First-principles data

Within DFT (r2SCAN), Ni3Se4 (trinickel tetraselenide) (space group #227) is found to have a net spin moment of 0.06 Bohr magnetons per atom. Within HSE06+D3, Al2TiS4 (space group #115) is found to have a net spin moment of 0.00 Bohr magnetons per atom.